Task: estimate the r2SCAN result for an O atom (bonded to 2 In and 2 Zn; to 1 In and 2 Zn without the defect; 3.17 Å from the defect) at an O vacancy (charge +2; the missing O was bonded to 3 In and 1 Zn; nearest metals In at 2.4 Å, In at 2.6 Å, Zn at 2.8 Å, In at 3.2 Å and Zn at 3.3 Å) in amorphous InGaZnO4 of low density (5.24 g/cm³) (remark: such values missed their lab check; a learned potential made the glass; includes a lasting rearrangement of the glass).
Answer: C_Q (e²qQ/h) of ¹⁷O 1.87 MHz and EFG asymmetry parameter η 0.15